DFT results

Measurements on unstrained SiC (3C, F-43m) find a smallest direct gap of 5.8 eV (X5v-X1c critical point transition, assigned with band calculation, reflectivity).
Task: estimate the HSE06@PBE result for silicon carbide (No. 186) (-0.5% isotropic strain within the (0001) plane).
Answer: theoretical smallest direct gap 4.134 eV

In experiments on unstrained AlAs (zinc blende, F-43m), the smallest direct gap is 3.03 eV (300 K).
Q: What does PBE give for zinc-blende aluminum arsenide (No. 216) (-1% isotropic strain within the (001) plane)?
A: The theoretical smallest direct gap is 1.782 eV.